Simulation summary

the gas-phase oxidative addition Pt(CH3)2(CO)2 + CH3CH2I → Pt(C2H5)(CH3)2I(CO)2 by transition-state theory with Eckart tunneling on ωB97M-V//ωB97X-D3(BJ) (remark: this method missed its lab check on rates; may be far slower at low pressure; backside and radical paths weren't searched) -> base-10 logarithm of the limiting high-pressure rate constant k∞ in cm³ molecule⁻¹ s⁻¹ at 100 °C -43.7, base-10 logarithm of the limiting high-pressure rate constant k∞ in cm³ molecule⁻¹ s⁻¹ at 200 °C -37.7, base-10 logarithm of the limiting high-pressure rate constant k∞ in cm³ molecule⁻¹ s⁻¹ at 300 °C -33.7, base-10 logarithm of the limiting high-pressure rate constant k∞ in cm³ molecule⁻¹ s⁻¹ at 400 °C -30.9